Computed values

According to GGA-PBEsol, a (110) film of Sc2ZrZn (about 9 Å thick (on the ordered crystal's own axes)) has an a of 4.521 Å, a unit-cell parameter b of 7.952 Å, an avg. NN distance r$_{NN}$ of 2.839 Å and a separation of the outermost nuclei along the surface normal of 6.767 Å.

At the HSE level, phosphorus replacing carbon (P$_{\mathrm{C}}$) in KC [I4$_1$/acd, no. 142] (1/16 substitution) shows an a of 7.696 Å, a c of 14.66 Å, an average distance from the dopant site to its nearest neighbor of 1.642 Å and a relative change in volume per atom of 2.554 %.

At the r²SCAN level, gallium replacing indium (Ga$_{\mathrm{In}}$) in Ag$_2$InSe$_2$S [Cc, no. 9] (1/6 substitution) shows an a of 7.205 Å, a unit-cell parameter b of 12.63 Å, a c of 7.135 Å, an average distance from the dopant site to its 4 nearest neighbors of 2.392 Å and a relative change in volume per atom of -1.306 %.

According to r2SCAN+rVV10, Cr substituting for Nb (site 1 of 2) in Nb2WMoSe8 [P3m1] (1 in 8) has an a of 3.374 Å, a c of 26.07 Å, an average distance from the dopant site to its 6 nearest neighbors of 2.529 Å and a relative change in volume per atom of -0.242 %.

At the HSE level, Ca$_2$MgSe$_3$ [Immm, no. 71] shows an a of 4.076 Å, a unit-cell parameter b of 5.843 Å, a c of 12.25 Å, a density ρ of 3.885 g cm⁻³, an avg. NN distance r$_{NN}$ of 2.838 Å and a minimum interatomic distance of 2.784 Å.

At the GGA-PBEsol level, a (110) slab of Mg$_4$AgIn$_5$ (slab thickness of about 9 Å) shows an a of 4.529 Å, a unit-cell parameter b of 21.32 Å, an avg. NN distance r$_{NN}$ of 3.054 Å and a separation of the outermost nuclei along the surface normal of 7.149 Å.

According to GGA-PBEsol, strontium replacing lanthanum (Sr$_{\mathrm{La}}$) in LaCo$_4$Al [P$\bar{6}$m2, no. 187] (1/6 substitution) has an a of 5.120 Å, a c of 3.815 Å, an average distance from the dopant site to its 18 nearest neighbors of 3.126 Å and a relative change in volume per atom of 0.202 %.

At the r²SCAN level, B substituting for Be in Be3ZnTe4 [P-43m] (16.7% B) shows an a of 5.754 Å, an average distance from the dopant site to its 4 nearest neighbors of 2.431 Å and a relative change in volume per atom of -1.106 %.

At the r²SCAN level, HfTiNi2Ge4 [P4mm] shows an a of 3.746 Å and a c of 8.631 Å.

According to r²SCAN, MgScZr$_2$C [P4/mmm, no. 123] has an a of 4.607 Å and a c of 4.574 Å.

According to r²SCAN, manganese replacing iridium (Mn$_{\mathrm{Ir}}$) in NaPbIrH$_6$ [F$\bar{4}$3m, no. 216] (1/4 substitution) has an a of 7.394 Å, an average distance from the dopant site to its 6 nearest neighbors of 1.646 Å and a relative change in volume per atom of -1.495 %.

According to GGA-PBEsol, copper replacing nickel (Cu$_{\mathrm{Ni}}$) (site 3 of 4) in Fe$_6$PtPdNi$_4$ [P4mm, no. 99] (x_Cu = 25%) has an a of 2.569 Å, a c of 21.42 Å, an average distance from the dopant site to its 12 nearest neighbors of 2.545 Å and a relative change in volume per atom of 0.716 %.